Simulation summary

We ran r2SCAN meta-GGA on CaEuAuAs (F$\bar{4}$3m) and found that its nearest neighbours (Ca–As) is 3.17 Å, its nearest neighbours (Ca–Au) is 3.17 Å and its nearest neighbours (Eu–Au) is 3.17 Å. We ran r2SCAN meta-GGA on Sc$_{8}$PdZn$_{2}$ (C2/m) and found that its elastic constant (C11) is 102 GPa, its elastic constant (C12) is 51.4 GPa, its elastic constant (C13) is 57.7 GPa, its elastic constant (C22) is 104 GPa, its elastic constant (C23) is 53.9 GPa and its elastic constant (C33) is 104 GPa.